Calculated properties

Within DFT-LDA, a (001)-cut slab of CaIn2Ir4Sn4 (film thickness ~14 Å, plane indexed on the ordered lattice) is found to have an electronic DOS in a window of about ±0.2 eV centered on the Fermi energy of 0.442 states/eV per atom.
A (0001) slab of rhombohedral Mg4Cu2Zn [#166] (d_slab = 14.1 Å) was studied in r²SCAN+D3(BJ)-ATM, where its electronic DOS in a window of about ±0.2 eV centered on the Fermi energy equals 0.349 states/eV per atom.